1. Ti₃SnO₇ [P2₁/m, No. 11]: r²SCAN with the gap of HSE06, with independent particles imaginary refractive index k of the film at 633 nm 0.00, thin-film refractive index (n) at λ = 633 nm 2.51
2. Sc₅HfTi₂N₈ [P2/m, No. 10]: r2SCAN meta-GGA net spin moment 0.00 μB per atom
3. BeSiN2 [P-4m2]: r²SCAN, quasi-harmonic to first order thermal expansion coefficient along the c axis at room temperature calculated with r2SCAN 3.9 ×10⁻⁶ K⁻¹
4. LiMoF₄ [P2₁/c, No. 14], temperature: 300: Boltzmann equation in r²SCAN+U+rVV10 (remark: without scattering by spins) directionally averaged lattice thermal conductivity κ_lat at room temperature from r2SCAN+U with van der Waals corrections 2.8 W/m·K, lowest directional κL at room temperature (r2SCAN+U, phonon BTE) 2.13 W/m·K, ratio of maximum to minimum directional lattice thermal conductivity at room temperature from the Boltzmann transport equation with r2SCAN+U 1.64
5. NiPtO₃ [R3̄, No. 148], temperature: 300: Boltzmann equation in PET-OMat, on a structure that the potential relaxed and DFT didn't (remark: without scattering by spins) direction-averaged lattice thermal conductivity at room temperature from the phonon BTE with a machine-learning interatomic potential 20.54 W/m·K, lattice contribution to the thermal conductivity at room temperature, maximum over all directions (Boltzmann transport, machine-learnt potential) 23.74 W/m·K, MLIP-BTE phonon thermal conductivity at room temperature, minimised over all directions 14.16 W/m·K, max/min LTC anisotropy at room temperature (MLIP-BTE) 1.68, directionally averaged lattice thermal conductivity κL of the isotopically pure crystal at room temperature from the phonon BTE with an ML potential 20.79 W/m·K, 300 K lattice thermal conductivity (LTC) along a from the Peierls–Boltzmann equation using a machine-learned potential 23.74 W/m·K
6. KNiO₂ [I4̄2d, No. 122]: r²SCAN+U calculated band-gap energy 1.83 eV
7. CuBe₃CoO₅ [R3m, No. 160], temperature: 300: r²SCAN+U κph ∥ c (300 K, BTE, r2SCAN with Hubbard U) 41.56 W/m·K
8. Sr₃NdO₄ [P2/c, No. 13]: r²SCAN+rVV10 shear modulus of elasticity 67 GPa, Young's modulus 166 GPa